LDA predicts that a freestanding sheet of Cd2PCl (bilayer, 180° twist, Cd on top of Cl) has a calculated E_gap of 0.0 eV.

PBE+D3(BJ) predicts that a freestanding sheet of CdSc2Se4 (bilayer, 180° twist, Se on top of Sc) has a calculated E_gap of 1.1 eV.

LDA predicts that a sheet of MgCl2 has a calculated E_gap of 5.8 eV.

PBEsol gives cubic perovskite SrZrO3 a calculated E_gap of 3.3 eV.

LDA predicts that a freestanding sheet of CdI2 (bilayer, 180° twist, I above subsurface I) has a calculated E_gap of 2.3 eV.

PBE+D3(BJ) predicts that a freestanding sheet of HfSTe (parallel-stacked bilayer, S on top of S) has a calculated E_gap of 0.0 eV.

PBEsol predicts that MgCd3Se4 (space group P-43m) has a calculated E_gap of 0.8 eV.

PBEsol predicts that ordered Cd0.5Hg0.5As2 (space group F222) (periodic 1/1 multilayer) has a calculated E_gap of 0.0 eV.